Computed values

m-HfO2, F_O-N_i associate, charge +1, spin 1/2, on the O site with 3 Hf at a mean 2.08 Å, about C1 symmetry, nucleus: F with 3 Hf at 2.15 to 2.26 Å and 1 O at 2.45 Å, part of the defect, 2.54 Å from the atom with the most spin
functional: r2SCAN on HSE06 geometries
remark: this charge is never the stable one; in a test radical the isotropic part was over 25% off the all-electron value
isotropic part of the fluorine-19 hyperfine coupling: -0.56 MHz
b(¹⁹F) in A∥ = a + 2b: 6.62 MHz

4H-CSi, O_C-F_i associate, 4H polytype, charge 0, spin 1/2, on the quasi-cubic site of C, about Cs symmetry, nucleus: F with 2 Si at 1.67 to 1.98 Å, part of the defect, 1.98 Å from the atom with the most spin
functional: r2SCAN on HSE06 geometries
remark: in a test radical the isotropic part was over 25% off the all-electron value
isotropic part of the fluorine-19 hyperfine coupling: 468 MHz
b(¹⁹F) in A∥ = a + 2b: 8.82 MHz

gallium nitride (GaN), F_N-V_Ga associate, charge 0, spin 1/2, about C1 symmetry, nucleus: F with 3 Ga at 2.06 to 2.11 Å, part of the defect, 3.62 Å from the atom with the most spin
functional: r2SCAN on HSE06 geometries
remark: in a test radical the isotropic part was over 25% off the all-electron value
isotropic part of the fluorine-19 hyperfine coupling: -5.78 MHz
b(¹⁹F) in A∥ = a + 2b: 1.52 MHz

bixbyite In2O3 (space group Ia-3), interstitial F next to interstitial F, charge -1, spin 1/2, about C1 symmetry, nucleus: F with 3 In at 2.19 to 2.26 Å and 3 O at 2.45 to 2.48 Å, part of the defect, 5.3 Å from the atom with the most spin
functional: PBEsol on HSE06 geometries
remark: in a test radical the isotropic part was over 25% off the all-electron value
isotropic part of the fluorine-19 hyperfine coupling: -0.91 MHz
b(¹⁹F) in A∥ = a + 2b: 4.76 MHz

monoclinic O2Zr, F_O-V_O associate, charge 0, spin 1/2, on the O site with 4 Zr at a mean 2.21 Å and the O site with 3 Zr at a mean 2.09 Å, about C1 symmetry, nucleus: F with 3 Zr at 2.14 to 2.27 Å, part of the defect, 2.23 Å from the atom with the most spin
functional: PBEsol on HSE06 geometries
remark: in a test radical the isotropic part was over 25% off the all-electron value
isotropic part of the fluorine-19 hyperfine coupling: 5.87 MHz
b(¹⁹F) in A∥ = a + 2b: 16.0 MHz

C (space group Fd-3m), F on C's site, charge -2, spin 1/2, about Cs symmetry, nucleus: F with 1 C at 1.31 Å, part of the defect, 1.97 Å from the atom with the most spin
functional: r2SCAN on HSE06 geometries
remark: in a test radical the isotropic part was over 25% off the all-electron value
isotropic part of the fluorine-19 hyperfine coupling: 195 MHz
b(¹⁹F) in A∥ = a + 2b: 104 MHz

alpha-Al2O3 (space group R-3c), F on O's site, charge 0, spin 1/2, about C2 symmetry, nucleus: F with 2 Al at 1.78 Å, part of the defect, 2.5 Å from the atom with the most spin
functional: HSE06
remark: this charge is never the stable one; in a test radical the isotropic part was over 25% off the all-electron value
isotropic part of the fluorine-19 hyperfine coupling: 2107 MHz
b(¹⁹F) in A∥ = a + 2b: 128 MHz

indium gallium zinc oxide (InGaZnO4) (space group No. 10), point defect F_i, Ga and Zn ordered in rows, charge 0, spin 1/2, about Cs symmetry, nucleus: F with 2 Zn at 1.93 Å and 1 Ga at 2.03 Å, part of the defect, 2.31 Å from the atom with the most spin
functional: DD-PBE0 on HSE06 geometries
isotropic part of the fluorine-19 hyperfine coupling: 94.6 MHz
b(¹⁹F) in A∥ = a + 2b: 57.6 MHz
∫(ρ↑ − ρ↓) dV over the atom's Voronoi cell: 0.027 electrons